DFT results

compound	space group	case	functional	remark	result
4H-SiC(0001), with one OH on each top Si atom	-	F atom (bonded to B) of intact adsorbed BF3, coverage 1.02 per nm²	r²SCAN ΔSCF on r²SCAN+rVV10 geometries	its lab check passed, but had no case like this; an idealized termination	EB(F 1s) (adsorbate-free surface E_vac = 0, calibrated to one experimental line) 691.00 eV
perovskite LaLuO3	-	(001) film at 0% biaxial strain, space group Pnma, pseudocubic axes a ≤ b, single domain at 0 K and fixed strain	r²SCAN+rVV10 with its own Born charges and ε∞	not checked against measurements	zero-frequency relative permittivity along a 27.0; static εr along b 32.2; static relative permittivity along the c axis 27.0
In1 N1	P63mc, hexagonal	Bi on N's site at the I1 stacking fault on (0001), charge state 0	PBEsol on r²SCAN geometries	not checked against measurements	E_seg at the site nearest the fault plane, negative for binding -0.098 eV
alpha-Al2O3	-	P_Al, neutral charge state, isotropic average	HSE06 (partly with r²SCAN force constants) + T-matrix and Boltzmann transport	the same calculation in r2SCAN missed its lab check	lattice thermal conductivity κL (300 K, 1e17 defects/cm³) 37.3 W/(m K); phonon thermal conductivity at 300 K and a defect density of 1 × 10¹⁸ cm⁻³ 37.2 W/(m K); κ_lat(300 K) at a defect concentration of 1×10¹⁹ cm⁻³ 36.3 W/(m K); kph (300 K, defect conc. 1e20 cm⁻³) 30.2 W/(m K); lattice thermal conductivity at 300 K for a defect concentration of 1 × 10²¹ cm⁻³ 17.4 W/(m K)
molybdenum thermal ALD on the Mo(110) surface by alternating MoO2F2 and NH3 pulses	-	doses: 10 Pa for 2 s then 100 Pa for 10 s, with 5 s purges	a mean-field microkinetic model on r²SCAN+rVV10//rev-vdW-DF2 (worse than guessing on published processes)	this model missed its lab check; saturation is unsure, as dense layers rebuild the surface; no growth of Mo, with solid MoN favoured; that may be false, as this functional puts deposition too far uphill	net growth per cycle of molybdenum at a deposition temperature of 300 °C 0.00 atoms/nm²; net growth per cycle of molybdenum at a deposition temperature of 400 °C 0.00 atoms/nm²
amorphous In-Ga oxide (In:Ga = 1:1)	-	O atom (neighbours In at 2.08 Å (which has 5 O), In at 2.14 Å (6 O), In at 2.18 Å (6 O)), defect-free, quenched sample 1, 1 eV broadening, energy scale calibrated to ZnO's measured peak	LAK with a full core hole on r²SCAN geometries	such values missed their lab check; a learned potential made the glass	onset energy of the oxygen K-edge NEXAFS spectrum at the 0.25 Mb level 530.95 eV; O K-edge XAS centroid (528–548 eV) 538.24 eV; O K-edge NEXAFS peak position (1st of 3) 532.4 eV; O K-edge absorption peak energy (2nd of 3 peaks) 535.2 eV; E_peak (O K-edge absorption, peak 3 of 3) 538.7 eV
acidic Ga–P hydrolysis (cluster: Ga(OH)2(H2O)-PH2, model for: GaP, etchant: aq. H3O⁺)	-	6 more waters included explicitly, 1 mol dm⁻³ etchant, proceeds by hydrolysis	r²SCAN-D4/SMD//B3LYP-D4	this method missed its lab check; in ωB97M-V/SMD it lies below a neighboring minimum, so is no barrier from that side; includes the metal's uptake of water; the metal may hold too few waters	free energy of the second transition state (Ga–P bond breaking) relative to the isolated reactants at 25 °C -21.5 kJ mol⁻¹
Si0.5Ge0.5(100)-(2×1), with one F on each dimer atom	-	etch step (*GeF)(*Si)2SiF + HF(g) → (*GeF)(*Si)SiF2 + *SiH (HF breaking the Si-Si back bond), at the Si that starts bonded to F at 1.60, Si at 2.35, Si at 2.36 and Ge at 2.47 Å, whose 2.36 Å bond breaks, 1.22 nm² cell	r²SCAN+rVV10	one random arrangement of the alloy	transition-state shift in the cell's outward dipole moment, referenced to the surface before the step 0.08 e Å; Hirshfeld charge of the reacting F in the TS -0.04 e; Hirshfeld charge of the reacting H in the TS 0.11 e; Δμz per cell (surface with adsorbed products − initial surface, z pointing out of the surface) 0.01 e Å
Σ39 (752)[-111] symmetric tilt grain boundary in CsCl-type RuAl	-	-	r²SCAN + Landauer transport	this method missed its lab check on pure metals' clean boundaries	AR 0.989 fΩ m²; electron reflection coefficient R (mean) 57.5 %; Landauer conductance per unit cross-sectional area 0.5810 ×10¹⁵ S/m²
breakdown of Rh(CH2CHCH2)3 already adsorbed on Al/Rh-terminated RhAl(110) into Rh(CH2CHCH2)2* and CH2CHCH2*	-	-	rev-vdW-DF2	this method missed its lab check; only an estimate, as no saddle converged	transition-state energy relative to the adsorbed reactant 0.78 eV; apparent activation energy relative to the gas-phase reactant -0.02 eV
phosphosilicate glass with one P to eight Si (modelled as Si32P4O74)	-	reaction P-O + NH3 → P-NH2 + H-O of one molecule with one P-O bond, at one 1.58 Å bond picked for a low product, with the attacked P bonded to 4 O, and the leaving O to 1 P and 1 Si at an angle of 147° to the bond	PBE0-D3(BJ) on r²SCAN+rVV10 geometries	the same calculation in r2SCAN+rVV10 missed its lab check on reaction energies; the glass is a bond-switching model	energy of reaction from the separated gas molecule and glass, negative when energetically favored -0.56 eV
acetone adsorbed on TiN(111), with a full layer of O in the places of the next N, and H on one O in three	-	intact molecule, surface coverage 1.08 nm^-2	rev-vdW-DF2	not checked against measurements; an idealized termination	adsorption energy E_ads (negative = exothermic) -0.62 eV
gaseous LaCl3(NH3)⁺	-	doublet, cation of: amminetrichlorolanthanum	ωB97X-D3(BJ)	-	highest chlorine atomic spin population (Hirshfeld) 0.52; Hirshfeld spin on the ammonia ligand 0.00
dissociation of adsorbed SiBrI into SiI* and Br* on Si-terminated NbSi2(10-12)	-	-	harmonic transition-state theory on r²SCAN+rVV10//rev-vdW-DF2	the same calculation in rev-vdW-DF2 missed its lab check on barriers	log₁₀ of the forward rate constant kf (s⁻¹) at 200 °C 10.3; log₁₀ of the forward rate constant kf (s⁻¹) at 300 °C 10.7; log₁₀ of the forward rate constant kf (s⁻¹) at 400 °C 10.9
PH3 adsorbed on amorphous SiO2 with 4.1 OH per nm²	-	coverage 0.69 per nm², intact	CCSD(T)-corrected RPA+rSE//r²SCAN+rVV10	not checked against measurements; one small patch, and a learned potential made the glass; the surface is metastable, as it has a lower form	adsorption energy E_ads (negative = exothermic) -0.43 eV
initially bare AlN(10-10) surface at HF coverage of 9.7 nm⁻²	-	surface area of 0.93 nm² per cell	r²SCAN+rVV10	a rebuilt layer, which a real surface needn't reach	average Bader charge, before surface modification, on surface Al atoms that receive 1 added F 2.44 e; post-modification mean Bader charge of surface Al bound to 1 added F 2.53 e; dbb(Al–N), mean over intact back bonds, before modification, surface Al bonded to 1 added F 1.828 angstrom; mean Al–N back-bond length after modification, intact back bonds of surface Al bonded to 1 added F 1.869 angstrom